When Co2NiAl3 in No. 123 is calculated with AM05, the theoretical band gap E_g is 0.00 eV.
We ran SCAN on Zn in Fm-3m and found that its theoretical band gap E_g is 0.00 eV. When Zn (phase not stated) is measured, the band gap is 0 eV (a metal, no gap).
When LaRhCo2 in R-3m is calculated with PBEsol, the theoretical band gap E_g is 0.00 eV.
We ran HSE06 on titanium(II) sulfide in No. 187 ([1-100], [0001] shear strain component = +1.5%) and found that its theoretical band gap E_g is 0.00 eV.
We ran HISS on Pd5Ni in P4/mmm and found that its theoretical band gap E_g is 0.00 eV.
We ran LDA on magnesium telluride in No. 160 (under an applied pressure of 0.5 GPa) and found that its theoretical band gap E_g is 2.47 eV. In the lab, MgTe (phase not stated) at ambient pressure shows a band gap of 3.5 eV (approximate value).
When zirconium germanate in No. 65 (+3% biaxial strain parallel to (001), zero out-of-plane strain) is calculated with HSE06, the theoretical band gap E_g is 2.86 eV.
We ran DD-r²SCANH on CsNbOBrCl3 in No. 1 (in the CsVOBrCl3 lattice) and found that its theoretical band gap E_g is 4.75 eV.
We ran HSE06 on GaAl2Sb3 in No. 156 (under an applied pressure of 6 GPa) and found that its theoretical band gap E_g is 1.52 eV.
We ran r2SCAN on Na2CaGeCl6 in R3 (-1.5% biaxial strain in the (0001) plane) and found that its theoretical band gap E_g is 4.37 eV.
When rock-salt quicklime is calculated with LDA, the theoretical band gap E_g is 3.45 eV. Experimentally, it has a band gap of 7.0 eV.
When WMoSiGe3 in No. 8 (uniaxial [100] strain of +0.5%) is calculated with optB88-vdW, the theoretical band gap E_g is 0.00 eV.
We ran HISS on HfNiAl5 in No. 123 and found that its theoretical band gap E_g is 0.00 eV.
We ran HSE06 on AlBNP in No. 25 (-3% biaxial strain parallel to (010), zero out-of-plane strain) and found that its theoretical band gap E_g is 0.00 eV.
When Al3SbAs2 in No. 119 is calculated with TASK, the theoretical band gap E_g is 2.08 eV.
When InBiTa2O8 in No. 2 (-0.8% (001) biaxial strain) is calculated with r2SCAN, the theoretical band gap E_g is 3.62 eV.
When MgAs4 in P21/c is calculated with HSE06, the theoretical band gap E_g is 0.68 eV.
When double perovskite K2LiScF6 is calculated with optPBE-vdW, the theoretical band gap E_g is 6.77 eV.
We ran HSE06 on Au8SF6 in No. 148 and found that its theoretical band gap E_g is 1.23 eV.
When Li2AlGaSe4 in No. 82 is calculated with r2SCAN, the theoretical band gap E_g is 3.14 eV.
When Fr2AsOCl4F in No. 107 (uniaxial [001] strain of -1.6%) is calculated with HSE06, the theoretical band gap E_g is 3.56 eV.
We ran HSE06 on rock-salt barium telluride in No. 225 (+1.5% (001) biaxial strain) and found that its theoretical band gap E_g is 2.38 eV.
We ran HSE06 on KNaLi2Be4Sb3P in No. 8 and found that its theoretical band gap E_g is 1.11 eV.
When InGa3P2Sb2 in Pm (-3% uniaxial strain along [100]) is calculated with r²SCAN-L, the theoretical band gap E_g is 0.00 eV.